Simulation summary

Calculations on AcAsO3 [P21/m] with r2SCAN yield an electric field gradient (EFG) V$_{zz}$ at actinium nuclei of -13.7 ×10²¹ V/m², an asymmetry parameter of the electric field gradient at Ac of 0.82, an electric field gradient (EFG) V$_{zz}$ at arsenic nuclei of -26.6 ×10²¹ V/m², an asymmetry parameter of the electric field gradient at As of 0.10, an As quadrupolar coupling constant C$_{Q}$ (absolute value) of 200 MHz and a highest zero-field quadrupole resonance frequency of the As nuclei of 100 MHz. With r2SCAN+U, we obtain for LaCrO4 [I41/amd] a maximum spin moment within an atomic sphere of 0.75 μ_B. Calculations on NbCoAl$_{5}$ [P4/mmm, no. 123] with r2SCAN yield a Nb 4d partial density of states at the Fermi level per eV per Nb atom of 1.13, a Co 3d partial density of states at the Fermi level per eV per Co atom of 0.46 and an Al 3p partial density of states at the Fermi level per eV per Al atom of 0.21. Calculations on CsMnTiS$_{3}$ [P$\bar{1}$, no. 2] with r2SCAN yield a distance between the nearest manganese and sulfur atoms of 2.29 Å, a distance between the nearest titanium and sulfur atoms of 2.47 Å and a distance between the nearest cesium and sulfur atoms of 3.45 Å. Calculations on orthorhombic langbeinite-type K$_{2}$Cd$_{2}$(SO$_{4}$)$_{3}$ with r2SCAN yield a m$_{e}$* (DOS) of 0.56 mₑ, a 300 K effective density of conduction-band states N$_{C}$ of 1.1e+19 cm⁻³, an energy offset of the second conduction band from the first of 0.87 eV, an effective mass (holes) of 13 mₑ, a DOS effective mass m*$_{DOS}$ (holes) of 11 mₑ and an effective DOS N$_{v}$ (T = 300 K) of 8.8e+20 cm⁻³. Calculations on cadmium orthoborate [Pnnm, no. 58] with r2SCAN yield a m$_{e}$* (DOS) of 0.38 mₑ, a 300 K effective density of conduction-band states N$_{C}$ of 5.8e+18 cm⁻³, an energy offset of the second conduction band from the first of 1.85 eV, an effective mass (holes) of 1.5 mₑ, a DOS effective mass m*$_{DOS}$ (holes) of 1.8 mₑ and an effective DOS N$_{v}$ (T = 300 K) of 5.9e+19 cm⁻³. Calculations on Sc$_{2}$TiRh$_{3}$ [P4/mmm, no. 123] with r2SCAN yield an unscreened Drude plasma energy of 4.41 eV, a minimum Drude plasma frequency over polarization directions of 3.76 eV, a lowest plasmon energy of 11.25 eV, a −Re(ε)/Im(ε) at a wavelength of 633 nm of 0.12, an opaque-surface solar absorptance α$_{sol}$ of 44 % and a VLT (10 nm film) of 38 %. Calculations on NdSmO2Se [P3m1] with r2SCAN shifted to the HSE06 gap (remark: 4f levels left out) yield a direct optical absorption onset E$_{onset}$ at 1 μm⁻¹ of 4.08 eV, a calculated absorption onset relative to the band gap of 0.96 eV, a direct optical absorption onset E$_{onset}$ at 10 μm⁻¹ of 4.62 eV, an absorption coefficient at 589 nm from direct transitions of 0.00 per μm and an ideal solar cell efficiency for a 0.5 μm thick absorber with direct absorption only of 0.1 %. Calculations on LiMnI3 [C2/m] with r2SCAN+U+rVV10 shifted to the HSE06 gap yield a direct optical absorption onset E$_{onset}$ at 1 μm⁻¹ of 4.37 eV, a calculated absorption onset relative to the band gap of 0.18 eV, a direct optical absorption onset E$_{onset}$ at 10 μm⁻¹ of 4.61 eV, an absorption coefficient at 589 nm from direct transitions of 0.00 per μm and an ideal solar cell efficiency for a 0.5 μm thick absorber with direct absorption only of 0.0 %. Calculations on Ba$_{2}$BiSb$_{2}$ [Immm, no. 71] with r2SCAN+rVV10 yield an imaginary dielectric function ε$_{2}$ (interband only) at 0.5 eV of 7.7, an imaginary dielectric function ε$_{2}$ (interband only) at 0.75 eV of 7.2, an imaginary dielectric function ε$_{2}$ (interband only) at 1 eV of 7.5, an imaginary dielectric function ε$_{2}$ (interband only) at 1.25 eV of 12, an imaginary dielectric function ε$_{2}$ (interband only) at 1.5 eV of 18 and an imaginary dielectric function ε$_{2}$ (interband only) at 2 eV of 11. Calculations on Ba$_{4}$PI$_{2}$Br [P2/m, no. 10] with r2SCAN+rVV10 yield an imaginary dielectric function ε$_{2}$ (interband only) at 3 eV of 2.1 and an imaginary dielectric function ε$_{2}$ (interband only) at 5 eV of 2.8. With r2SCAN, we obtain for Y2ScMg8 [C2/m] a N(E$_{F}$) of 0.55 per eV per atom.